Compound; System; Functional; Remark; Classical capture barrier from the configuration-coordinate curves (electron capture at charge +1) [eV]; Classical capture barrier from the configuration-coordinate curves (hole capture at charge 0) [eV]
alpha-quartz SiO2; complex formed by a F-on-O substitution and a Mg-on-Si substitution, spin magnetic moments of 0 and 1 μB in charge states +1 and 0, respectively; hybrid DFT (HSE06); "it has rearranged away from the named sites; one vibration describes it poorly; from an extrapolated curve; such barriers missed their lab check, and real ones can be far lower"; 0.10; 0.79